Calculations on Mg3Sc2O6 [R3m] with LDA yield a mean electron mass of 0.78 m_e.
With TASK, we obtain for CsSrSb [P4/nmm, No. 129] a mean electron mass of 0.76 m_e.
With r²SCAN+SOC, we obtain for K2PtSeS [C2/c] a mean electron mass of 0.62 m_e.
With vdW-DF3-opt1, we obtain for NaHgBiF<sub>6</sub> [P3, No. 143] a mean electron mass of 2.30 m_e.
With r2SCAN, we obtain for Cd3Zn5S5Se3 [P3m1] a mean electron mass of 0.16 m_e.
Calculations on NaZnP [P-6m2, No. 187] with PBEsol yield a mean electron mass of 0.40 m_e.
Calculations on BaSrHgAs<sub>2</sub> [Cmc2<sub>1</sub>, No. 36] with MS-B86bl yield a mean electron mass of 0.11 m_e.
With PBEsol, we obtain for Pb<sub>2</sub>SnZnTe<sub>4</sub> [Pm, No. 6] (remark: doubtful) a mean electron mass of 0.21 m_e.
Calculations on Ti4Pt4Si3Ge [P-43m] with LDA yield a mean electron mass of 0.51 m_e.
Calculations on KLaSnF<sub>6</sub> [P3, No. 143] with LDA yield a mean electron mass of 1.53 m_e.
With MGGAC, we obtain for Sr<sub>4</sub>HfPbO<sub>8</sub> [P2/m, No. 10] a mean electron mass of 0.55 m_e.
With r2SCAN, we obtain for SnB<sub>2</sub>ZrS<sub>3</sub>O<sub>3</sub> [P1, No. 1] a mean electron mass of 1.83 m_e.
Calculations on ScPtSb [F-43m, No. 216] (on the lattice of YPtSb) with r2SCAN (remark: doubtful: the gap is so narrow that the bands may be inverted) yield a mean electron mass of 0.04 m_e.
With HSE06, we obtain for ScCuOS [R-3m, No. 166] a mean electron mass of 1.22 m_e.
Calculations on Na<sub>2</sub>CuPS<sub>4</sub> [I-4, No. 82] with optB88-vdW yield a mean electron mass of 0.32 m_e.
Calculations on AlGa<sub>2</sub>AsO<sub>7</sub> [Cm, No. 8] with TASK yield a mean electron mass of 0.41 m_e.